Simulation summary

r²SCAN gives N on the Si site (N_Si) in β-silicon nitride (space group P63/m, hexagonal) (charge -3, C1 symmetry, local vibrational mode: the only one found about its light atoms, in a phonon gap) (remark: further local modes may be missing; may lie within the host's longitudinal optical band) a fractional contribution to the kinetic energy of the mode from one nitrogen atom located 1.63 Å from the defect nitrogen of 0.29, a kinetic energy distribution (KED) fraction for the N atom in the defect of 0.21, a kinetic energy fraction of the mode localized on a Si atom near the defect of 0.16, a fractional contribution to the kinetic energy of the mode from one nitrogen atom located 1.48 Å from the defect nitrogen of 0.10, a fractional contribution to the mode kinetic energy from a Si neighbour 1.89 Å away from the N of the defect of 0.05 and a tilt of the defect N atom's oscillation direction away from the c-axis of 87 °.

r²SCAN predicts that a H–Sn defect pair (H_i–Sn_Ga) in β-gallium(III) oxide (space group C2/m, monoclinic) (charge 0, at a 6-fold site of Ga, Cs symmetry, local vibrational mode: the 3rd highest of 3, a bend or wag of H across its bonds to Ga and Ga) has a kinetic energy distribution (KED) fraction for the H atom in the defect of 0.89.

r²SCAN predicts that C on Si's site next to N on O's site in α-quartz SiO2 (space group P3221) (charge 0, C1 symmetry, local vibrational mode: the 2nd highest of 4, mainly a stretch of O-C, in a phonon gap) has a kinetic energy distribution (KED) fraction for the C atom in the defect of 0.33, a fraction of the mode's kinetic energy on an O atom 1.40 Å from the defect's C (largest fraction among 3 such atoms) of 0.32, a fractional contribution to the mode's kinetic energy from the 2nd largest contributor of 3 oxygen atoms 1.40 Å from the defect's carbon of 0.09, a proportion of the vibrational mode's kinetic energy carried by an O neighbour 1.40 Å away from the C of the defect (3rd greatest share of 3 such neighbours) of 0.03 and a tilt of the defect C atom's oscillation direction away from the c-axis of 68 °.

r²SCAN predicts that a native N interstitial (N_i) in wurtzite gallium(III) nitride (space group P63mc, hexagonal) (charge 0, Cs symmetry, local vibrational mode: the 3rd highest of 4, in a phonon gap) has a kinetic energy distribution (KED) fraction for the N atom in the defect of 0.43, a fractional contribution to the kinetic energy of the mode from one nitrogen atom located 1.35 Å from the defect nitrogen of 0.27, a fractional contribution to the mode kinetic energy from a Ga neighbour 1.89 Å away from the N of the defect of 0.06, a fractional contribution to the mode kinetic energy from a Ga neighbour 1.90 Å away from the N of the defect of 0.06, a kinetic energy fraction of the mode localized on a Ga atom near the defect of 0.05 and a tilt of the defect N atom's oscillation direction away from the c-axis of 80 °.

r²SCAN gives an O–B defect pair (O_i–B_C) in 4H-silicon carbide (space group P63mc, hexagonal) (4H polytype, charge -1, Cs symmetry, local vibrational mode: the highest of 2, shared by the defect's O and B) a kinetic energy distribution (KED) fraction for the O atom in the defect of 0.62, a kinetic energy distribution (KED) fraction for the B atom in the defect of 0.27, a fractional contribution to the mode kinetic energy from a Si neighbour 1.58 Å away from the O of the defect of 0.07 and a tilt of the defect O atom's oscillation direction away from the c-axis of 68 °.

r²SCAN predicts that N in an interstitial position (N_i) in IGZO (space group P2/m, monoclinic) (Ga and Zn ordered in rows, charge +3, C1 symmetry, local vibrational mode: the highest of 3 found about its light atoms, mainly a stretch of O-N) (remark: further local modes may be missing) has a kinetic energy distribution (KED) fraction for the N atom in the defect of 0.58, a squared amplitude of the normalised mass-weighted eigenvector on one O atom at a distance of 1.25 Å from the defect N of 0.39 and a squared amplitude of the normalised mass-weighted eigenvector on one O atom at a distance of 1.28 Å from the defect N of 0.02.

r²SCAN gives C on O's site next to interstitial H in bixbyite In2O3 (space group Ia-3) (charge -1, C1 symmetry, local vibrational mode: the 4th highest of 4, a bend or wag of H across its bond to C) a kinetic energy distribution (KED) fraction for the H atom in the defect of 0.77, a kinetic energy distribution (KED) fraction for the C atom in the defect of 0.10 and an angular deviation from ⟨110⟩ of the motion of the hydrogen atom in the defect of 7 °.

r²SCAN gives an O–H defect pair (O_i–H_i) in monoclinic zirconium dioxide (charge -1, C1 symmetry, local vibrational mode: the highest of 3, mainly a stretch of O-H) a kinetic energy distribution (KED) fraction for the H atom in the defect of 0.94 and a kinetic energy distribution (KED) fraction for the O atom in the defect of 0.06.

r²SCAN predicts that an O–H defect pair (O_i–H_i) in zinc-blende Si0.5Ge0.5 (an ordered alloy, charge -1, Cs symmetry, local vibrational mode: the 2nd highest of 8, shared by the defect's O and H) has a kinetic energy distribution (KED) fraction for the H atom in the defect of 0.64, a kinetic energy distribution (KED) fraction for the O atom in the defect of 0.29, a fractional contribution to the mode kinetic energy from a Si neighbour 1.60 Å away from the H of the defect of 0.06 and an angular deviation from ⟨100⟩ of the motion of the hydrogen atom in the defect of 26 °.

r²SCAN gives an O–H defect pair (O_i–H_i) in α-germanium (at the measured lattice, charge +1, C2 symmetry, local vibrational mode: the highest of 5, mainly a stretch of O-H) a kinetic energy distribution (KED) fraction for the H atom in the defect of 0.94, a kinetic energy distribution (KED) fraction for the O atom in the defect of 0.06 and an angular deviation from ⟨110⟩ of the motion of the hydrogen atom in the defect of 0 °.

r²SCAN gives a H–Ca defect pair (H_i–Ca_Hf) in monoclinic hafnia (space group P21/c, monoclinic) (charge -1, C1 symmetry, local vibrational mode: the 3rd highest of 3, a bend or wag of H across its bond to O) (remark: may lie within the host's longitudinal optical band) a kinetic energy distribution (KED) fraction for the H atom in the defect of 0.57, a fraction of the mode's kinetic energy on a nearby O atom (larger contribution of 2 such atoms) of 0.13, a mode kinetic energy fraction on the smaller contributor of 2 nearby O atoms of 0.10 and a squared amplitude of the normalised mass-weighted eigenvector on one O atom at a distance of 0.99 Å from the defect H of 0.07.

r²SCAN gives a N–C defect pair (N_i–C_Si) in diamond cubic silicon (charge 0, C1 symmetry, local vibrational mode: the highest of 5) a kinetic energy distribution (KED) fraction for the N atom in the defect of 0.74, a fractional contribution to the mode kinetic energy from a Si neighbour 1.73 Å away from the N of the defect of 0.20, a fractional contribution to the mode kinetic energy from a Si neighbour 1.78 Å away from the N of the defect of 0.04 and an angular deviation from ⟨111⟩ of the motion of the nitrogen atom in the defect of 19 °.

r²SCAN gives a H–Ga defect pair (H_i–Ga_Al) in corundum (aluminum oxide) (charge +1, C1 symmetry, local vibrational mode: the 3rd highest of 3, a bend or wag of H across its bond to O) (remark: may lie within the host's longitudinal optical band) a kinetic energy distribution (KED) fraction for the H atom in the defect of 0.58, a squared amplitude of the normalised mass-weighted eigenvector on one O atom at a distance of 0.99 Å from the defect H of 0.10 and a tilt of the defect H atom's oscillation direction away from the c-axis of 76 °.

r²SCAN gives a H–C defect pair (H_i–C_i) in diamond (carbon) (charge -1, Cs symmetry, local vibrational mode: the highest of 7 found about its light atoms, mainly a stretch of C-H) a kinetic energy distribution (KED) fraction for the H atom in the defect of 0.94, a kinetic energy distribution (KED) fraction for the C atom in the defect of 0.06 and an angular deviation from ⟨110⟩ of the motion of the hydrogen atom in the defect of 3 °.

r²SCAN predicts that a C–C defect pair (C_O–C_O) in ordered Hf0.5Zr0.5O2 (space group Pc, monoclinic) (polar orthorhombic phase, Hf and Zr in alternate (001) planes, charge -2, at a 4-fold site of O and a 3-fold site of O, C1 symmetry, local vibrational mode: the highest of 2, mainly a stretch of C-C) has a fractional contribution to the mode's kinetic energy from the defect's other carbon atom of 0.52 and a KE(C)/KE(mode) for one of the defect's two C atoms of 0.47.